DFT results

(010)-oriented SrY2Ni4Ga2 surface (C2/m), t_film = 4.1 Å / PBEsol / surface energy: 1.4 J/m²
(101)-oriented TiTa2Ru5Al2 surface (P4/mmm), t_film = 12.1 Å / rev-vdW-DF2 / theoretical band gap: 0.0 eV
W4S7Te (Pm), P substituting for S (site 7 of 7), 1 in 28 / r²SCAN+SOC (remark: doubtful: it includes the strain energy of another functional's geometry) / substitution energy: 1.8 eV
Y3NiSn5 (P-62m) / r2SCAN / lattice constant a: 7.747 Å / lattice constant c: 4.229 Å / density: 6.943 g/cm³ / mean distance to the nearest neighbour: 2.877 Å / shortest distance between two atoms: 2.777 Å
Al4PSb3 (R3m), neutral Al vacancy (site 1 of 4), 32-atom cell / PBEsol / theoretical gap between filled and empty levels: 0.000 eV
KCuZrSe3 (Cmcm), As_Se defect (3-fold site), 1 out of 18 / HSE06 (remark: doubtful: it includes the strain energy of another functional's geometry) / substitution energy: 2.3 eV
MgTiGa2 (P4/mmm), neutral Ti_Ga defect, 32-atom supercell / HSE06 / density of states within about 0.4 eV of the Fermi level: 0.356 states/eV per atom
BaSr5TiO8 (P1), near configuration / PBEsol / interaction energy of the pair (negative for attraction): -0.105 eV
(11-20)-oriented V4AuC2S surface (P-6m2), t_film = 7.5 Å / r2SCAN / mean distance to the nearest neighbour: 2.104 Å / distance between the film's outermost nuclei: 7.041 Å / shortest distance between two atoms: 1.891 Å
RbBaBr3 (Pmmn) / PBEsol+D3(BJ) / theoretical band gap: 4.3 eV
Rh3PtAl4 (P4/mmm), neutral Rh_Al defect (next to 8 Rh), 32-atom supercell, elemental reference states / HSE06 (remark: doubtful: it includes the strain energy of another functional's geometry) / formation energy: 3.3 eV
(110)-oriented La3AuGa2 surface (P4/mmm), t_film = 7.9 Å / rMS-RPBEl (remark: doubtful: it includes the strain energy of another functional's geometry) / surface energy: 0.8 J/m²